DFT results

Compound	Symmetry	Case	Method	Calculated E_g [eV]
ReW2TaS8	Cm, #8	ε = +2% along [001], all other strain components zero	DFT-LDA	0.00
CHN	I4mm, #107	at 4 GPa	rVV10	5.61
Fe2ZnSi	P4/mmm	+1.5% uniaxial strain along [001]	GGA-PBEsol	0.00
Sc6Mg2O	Fm-3m, #225	biaxially strained by -3% in the (110) plane	HSE12s	0.00
NbVO5	P4/nmm	-1% uniaxial strain along [001]	HSE	3.04
C4O2S4	P2_1/c, #14	-	r2SCAN+D3(BJ)-ATM	2.71
Nb2TaTi3GeSi2	Ima2, #46	-	HSE	0.00
La2CaSiO6	R-3, #148	-	DD-r2SCANH	6.98